Within DFT-LDA, a freestanding sheet of ZnO (zinc oxide) is found to have a valence band maximum below the vacuum level of 4.39 eV.
Within HSEsol, a freestanding sheet of ZrHf2S6 (biaxially strained in plane by -0.75%) is found to have a valence band maximum below the vacuum level of 6.86 eV.
Within GGA-PBE, a sheet of BiAsSe2Te (+1% biaxial strain in its plane) (remark: doubtful) is found to have a valence band maximum below the vacuum level of 5.91 eV.
A sheet of InS (+0.8% uniaxial strain in its plane, at right angles to a shortest lattice vector) was studied in PBE+D2, where its valence band maximum below the vacuum level equals 6.34 eV.
Within GGA-PBEsol, a sheet of BiSbTe3 is found to have a valence band maximum below the vacuum level of 5.22 eV.
A freestanding sheet of In2SeS was studied in r²SCAN, where its valence band maximum below the vacuum level equals 6.38 eV.
A freestanding sheet of TiHfSe4 (biaxially strained in plane by +2.25%) was studied in GGA-PBE, where its valence band maximum below the vacuum level equals 5.48 eV.
Within HSEsol, a sheet of TiF3 (remark: doubtful: this k-mesh is coarse for a metal) is found to have a valence band maximum below the vacuum level of 6.76 eV.
Within HSE, a freestanding sheet of TiSSe (fixed SnSSe cell) is found to have a valence band maximum below the vacuum level of 6.44 eV.
Within HSEsol, a freestanding sheet of TiPbCl3I3 is found to have a valence band maximum below the vacuum level of 7.06 eV.
A sheet of BN was studied in WC, where its valence band maximum below the vacuum level equals 6.01 eV.
A freestanding sheet of Zr2SSe3 was studied in DFT-LDA, where its valence band maximum below the vacuum level equals 6.60 eV.
Within r²SCAN, a freestanding sheet of TiS2 (titanium disulfide) is found to have a valence band maximum below the vacuum level of 6.09 eV.
A freestanding sheet of PtSnSe4 (uniaxial strain ε_yy = +2.4%, y in-plane and ⊥ shortest lattice vector) was studied in PBE0@PBE, where its valence band maximum below the vacuum level equals 6.41 eV.
Within GGA-PBE, a freestanding sheet of GaInSe3 (uniaxial strain ε_yy = +1%, y in-plane and ⊥ shortest lattice vector) (remark: doubtful) is found to have a valence band maximum below the vacuum level of 6.18 eV.
A freestanding sheet of YTeI was studied in PW91 (remark: doubtful), where its valence band maximum below the vacuum level equals 6.30 eV.